Task: estimate the rev-vdW-DF2 result for the reaction Ru(tmm)(CO)* → Ru(tmm)* + CO* on Ru(0001) (tmm: trimethylenemethane).
Answer: ruthenium-carbon distance in the activated complex (bond being broken) 2.69 Å, TS imaginary mode frequency with a frozen slab (absolute value) 114 cm⁻¹, q_Bader(ads) at the TS -0.74 e and ZPE correction to Ea,fwd 0.02 eV